DFT-HSE06 gives SrSiP2 (I-42d) a directionally averaged hole effective mass (harmonic mean) of 0.399 m0.
DFT-r2SCAN predicts that MgCd2HgTe4 (P2/m) has a formation energy of -0.4 eV/atom.